Simulation summary

Within DD-PBE0 on HSE06 geometries, F on C's site next to P on Si's site in 4H-SiC in P63mc (4H polytype, charge +1, spin 1/2, on the hexagonal site of Si and the quasi-cubic site of C, about C1 symmetry, nucleus: Si with 3 C at 1.86 to 1.88 Å, with the most spin) is found to have a Voronoi spin population of the atom of 0.410 electrons.
Au on Hf's site in monoclinic HfO2 in P21/c (charge +2, spin 1/2, about C1 symmetry, nucleus: Au with 6 O at 1.96 to 2.07 Å, part of the defect, 2.86 Å from the atom with the most spin) was studied in HSE06, where its Voronoi spin population of the atom equals -0.002 electrons, its s-projected spin magnetization within the atom's PAW sphere equals -0.001 electrons and its atomic p spin population ρ_p (PAW sphere) equals -0.002 electrons.
Interstitial Re in diamond cubic Si in Fd-3m (charge 0, spin 1/2, about D2 symmetry, nucleus: Si with 4 Si at 2.35 to 2.36 Å, 4.5 Å from the atom with the most spin, mean of 4 alike, the lower in isotropic coupling's size of 2 such) was studied in PBEsol on HSE06 geometries (remark: not a gapped ground state in this method; sensitive to the k-mesh), where its Voronoi spin population of the atom equals 0.007 electrons.
Within DD-PBE0 on HSE06 geometries, interstitial Cu in α-quartz SiO2 in P3221 (charge 0, spin 1/2, about C2 symmetry, nucleus: Si with 4 O at 1.64 to 1.71 Å and 1 Cu at 2.33 Å, 2.33 Å from the atom with the most spin) (remark: this charge is never the stable one) is found to have a Voronoi spin population of the atom of 0.210 electrons.
Within r2SCAN on HSE06 geometries, the Ge_Si–Va_N center in β-silicon nitride (charge 0, spin 1/2, on the N site with 3 Si at a mean 1.73 Å, about Cs symmetry, nucleus: Si with 3 N at 1.72 to 1.74 Å, with the most spin) is found to have a Voronoi spin population of the atom of 0.314 electrons.